DFT results

| compound | space group | case | functional | remark | result |
|---|---|---|---|---|---|
| CdGeN2 | I-42d, #122 | (110) surface plane, 8.6 Å thick film | hybrid DFT (HSE06) | - | surface energy 1.59 J/m² |
| Ti5WZn2 | I4/mmm | - | DFT (PBEsol) | without LO-TO splitting | top optical phonon 262 cm⁻¹ |
| Ni3AuIn8 | Ibam | - | r2SCAN+rVV10 | doubtful: it includes the strain energy of another functional's geometry | energy of formation -0.15 eV per atom |
| Mg2GeO4 | Fddd | (001) surface, 13.5 Å film | hybrid DFT (HSE06) | - | surface energy 1.10 J/m² |
| BaCa3Pd8 | P3m1 | Y substituting for Ca (next to 4 Ca and 12 Pd), 1 in 9 | OFR2 | doubtful: it includes the strain energy of another functional's geometry | substitution energy -0.39 eV |
| TiCoNi6 | P4/mmm | - | DFT-LDA | - | calculated band gap 0.00 eV |
| Pt3Pd | P63/mmc | - | DFT (PBEsol) | - | volume 15.0 Å³ per atom |
| La2Hf2O5Se2 | I4/mmm, #139 | (101) surface plane, 8.0 Å thick film | DFT (r2SCAN) | - | ionization potential 4.20 eV |
| Pd8BiP3 | Cm | - | DFT (PBEsol) | doubtful: the cell and its end members may not have kept one structure | energy of mixing from Pd2P and Pd2Bi in the Cmc21 structure -15.74 meV/atom |
| MgZn2F6 | P-31m, #162 | (10-10) surface plane, 8.8 Å thick film | HSEsol | - | calculated smallest direct gap 6.856 eV |
| MoN | P31c | Zn substituting for Mo (site 1 of 2), 1 in 24 | PET-OMat-S (machine-learned potential) | - | substitution energy 1.84 eV |
| HfSn4Se10 | P-3m1 | As substituting for Se (site 3 of 5), 1 in 30 | r2SCAN+D3(BJ) | - | lattice constant a 3.819 Å; lattice constant c 30.68 Å; mean distance from the doped site to its 3 nearest neighbours 2.688 Å; change in volume per atom -1.015 % |
| Y2Ni3Cu | P6_3/mmc, #194 | neutral missing Y atom, 36-atom simulation cell, with respect to the elemental phases | r2SCAN+rVV10 | doubtful: it includes the strain energy of another functional's geometry | defect formation energy 0.56 eV |
| SrRhO6At | P312, #149 | - | DFT (PBEsol) | - | energy of formation -1.30 eV per atom |
| MgTa2O6 | P4_2/mnm, #136 | Sb substituting for Ta, 1-in-8 replacement | r2SCAN+D3(BJ)-ATM | - | substitution energy 5.33 eV |
| Ca2Y4Au4ZnAgIn6 | Imm2, #44 | - | PET-MAD-S 1.6 (machine-learned potential) | - | volume 22.9 Å³ per atom |